DFT results

We ran r²SCAN+rVV10 on an isolated C adatom on Os(0001) and found that its distance to the nearest Os atom (at the easiest hop's saddle) is 1.88 Å, its height above the clean surface's outermost atom (at the easiest hop's saddle) is 1.21 Å, its Bader charge (at the easiest hop's saddle) is -0.70 e and its magnitude of its Hirshfeld spin moment (at the easiest hop's saddle) is 0.00 μB. We ran r2SCAN on an O vacancy with one H inside, in amorphous InSnO (cation ratio In:Sn = 5:1) (remark: a learned potential made the glass; not checked against measurements; the RPA puts such levels lower in energy; some of its traps are shallow in r2SCAN, and may ionise in a larger cell; leaves out sites that trap nothing; at some sites another trap is over 1 eV lower) and found that its standard deviation over sites of the transition level (+1/-1) is 0.34 eV and its standard deviation over sites of the transition level (+1/-1, after any downhill hop at each charge) is 0.43 eV.